Compound & Space group & Case & Theory & Remark & Result \\
\hline
intermetallic Zr6MnSn2 & P-62m, no. 189 & 2 GPa & hybrid DFT (HSE06) & - & D(E) averaged from about 0.2 eV below to about 0.2 eV above EF 0.819 states/eV per atom \\
yttrium silver germanide Y2AgGe6 & Amm2, no. 38 & - & DFT (LDA) & doubtful: the k-mesh, or the interpolation on it, may be too coarse & D(E) averaged from about 0.2 eV below to about 0.2 eV above EF 0.286 states/eV per atom \\
indium gallium antimonide InGaSb2 & P-4m2, no. 115 & - & DFT (r2SCAN) & - & single-crystal elastic constant C13 41.11 GPa; single-crystal elastic constant C33 81.54 GPa; single-crystal elastic constant C44 19.02 GPa; ν_VRH 0.331; longitudinal wave speed cL in a polycrystal 3.407 km s⁻¹; polycrystalline transverse sound velocity 1.710 km s⁻¹ \\
magnesium gold aluminum telluride Mg2AuAlTe4 & I-42m, no. 121 & keeping the Mg2AgAlTe4 lattice & MACE-MPA-0 (machine-learned potential) & - & G_VRH 11.94 GPa; VRH-averaged elastic modulus E 32.50 GPa; single-crystal elastic constant C11 49.43 GPa; single-crystal elastic constant C12 31.62 GPa; single-crystal elastic constant C13 34.98 GPa; single-crystal elastic constant C33 49.42 GPa \\
CsVCl3 (cesium trichlorovanadate(II)) & P63/mmc, no. 194 & - & TASK & - & total magnetic moment per atom 0.60 Bohr magnetons per atom \\
TiW2CrN4 & P3m1 & P3m1 order with 14% unlike pairs & DFT (PBEsol) & - & average volume per atom 9.4 Å³/atom \\
chromium tungsten nitride CrWN2 & Pmm2, no. 25 & (001) biaxial strain, ε = -0.8% & r²SCAN+rVV10 & - & D(E) averaged from about 0.2 eV below to about 0.2 eV above EF 0.621 states/eV per atom; average vF 3.323 10⁵ m/s \\
hafnium molybdenum phosphide HfMo6P4 & P-6m2, no. 187 & 6 GPa & hybrid DFT (HSE06) & - & calculated energy band gap 0.00 eV \\
NbMo7 & P4/mmm & at 10 GPa & MS0 & - & average volume per atom 15.3 Å³/atom \\
lead cadmium tin telluride Pb2CdSnTe4 & Cccm, no. 66 & - & PET-OMat-S (machine-learned potential) & - & G_VRH 17.61 GPa; VRH-averaged elastic modulus E 46.04 GPa; highest Γ-point phonon frequency of the simulation cell 116.2 cm-1; configurational energy (I4/mmm ordering taken as zero) -11.74 meV atom⁻¹; ν_VRH 0.307; longitudinal wave speed cL in a polycrystal 2.954 km s⁻¹ \\
intermetallic Lu3Ru2Al & P4/mmm, no. 123 & under biaxial strain of -3.6% in the (001) plane, other dimensions fixed & mBEEF & - & D(E) averaged from about 0.2 eV below to about 0.2 eV above EF 0.495 states/eV per atom \\
intermetallic HfFe2Al & Fm-3m, no. 225 & +2% axial strain along [110] at fixed cross-section & PBEsol+DMFT & - & calculated energy band gap 0.00 eV \\
intermetallic MnPtFe4 & Cmmm, no. 65 & - & PET-OMat-S (machine-learned potential) & - & G_VRH 64.86 GPa; VRH-averaged elastic modulus E 168.7 GPa; ν_VRH 0.301; longitudinal wave speed cL in a polycrystal 4.733 km s⁻¹; polycrystalline transverse sound velocity 2.526 km s⁻¹; Debye temperature from elastic constants 358.3 K \\
CaGeAs2 & I-42d, no. 122 & - & MACE-MPA-0 (machine-learned potential) & - & ΔHf -0.48 eV/atom \\
hafnium scandium bismuth arsenide Hf3ScBi2As2 & P3m1, no. 156 & - & hybrid DFT (HSE06) & - & ΔHf -0.86 eV/atom \\
scandium hafnium nitride ScHfN & P-6m2, no. 187 & 10 GPa & DFT (PBEsol) & - & D(E) averaged from about 0.2 eV below to about 0.2 eV above EF 0.352 states/eV per atom \\